First-principles data

PBEsol on r2SCAN+rVV10 geometries predicts that a free-standing (100) film of 6 cation layers cut from antipolar orthorhombic (Pbca) HfO2 (indexed on a 10.0 × 5.2 × 5.0 Å cell, with 1 × (O replaced by NH) on each face per 26 Å² cell) (remark: not checked against measurements) has a surface energy σ (mean of both faces, relative to the crystal and free NH3 and H2O at 0 K) of 2.66 J/m2, a relative energy (references: monoclinic P21/c bulk, free NH$_3$ and free H$_2$O, 0 K) of 770.3 meV per cation, a parent-crystal ΔE vs. bulk monoclinic (P21/c) of 42.3 meV per cation and an energy of reaction of the bare film with NH$_3$ to release H$_2$O, per O replaced by NH (exothermic if negative) of 1.170 eV.
r2SCAN on r2SCAN+rVV10 geometries gives a vacuum-separated ZrO$_2$ (211) slab containing 5 cation planes and constructed from the antipolar orthorhombic structure (space group Pbca) (indexed in a 10.1 × 5.3 × 5.1 Å basis, double-sided H$_2$O adsorption, 8 per side per 91 Å² cell) (remark: the same calculation in r2SCAN+rVV10 missed its lab check) a surface energy σ (mean of both faces, relative to the crystal and free H2O at 0 K) of -0.30 J/m2 and a reaction energy per H$_2$O taken up by the bare film (negative if exothermic) of -1.100 eV.
r2SCAN on r2SCAN+rVV10 geometries predicts that a vacuum-separated Hf$_{0.5}$Zr$_{0.5}$O$_2$ (001) slab containing 8 cation planes and constructed from the non-centrosymmetric orthorhombic structure (space group Pca2_1) (polar axis: c, ordering: alternate Hf and Zr planes, cell area: 26 Å², adsorbed per face: 2 H$_2$O/cell, positive-to-negative face transfer: 1 H⁺/cell) (remark: not checked against measurements) has a surface energy σ (mean of both faces, relative to the crystal and free H2O at 0 K) of -0.23 J/m2, a total energy referenced to the bulk monoclinic (P21/c) crystal and isolated H$_2$O molecules at T = 0 K of 7.8 meV per cation and a parent-crystal ΔE vs. bulk monoclinic (P21/c) of 55.3 meV per cation.